[EAM (force field)] Co2Pt5Ni3 (C2/m) (remark: without LO-TO splitting): highest zone-center phonon = 245 cm⁻¹